formula & space group & functional & hole mass (along c) [m_e] & hole mass (along b) [m_e] & hole mass (along a) [m_e] \\
\hline
FeAlO3 & Pna21 & r2SCAN+U & 2.3 & 4.0 & 5.1 \\